DFT results

According to B3LYP-D4/C-PCM with no outer waters, aqueous [Sn(HO2)2(OH)4]²⁻ (octahedral, singlet, ligand bound by 2 O, protonated at O ×2; ligand, in any protonation state: peroxide) has a shortest bond length from Sn to the ligand's O of 2.138 Å, a longest bond length from Sn to the ligand's O of 2.180 Å, a shortest bond length from Sn to hydroxide of 2.056 Å and a longest bond length from Sn to hydroxide of 2.103 Å.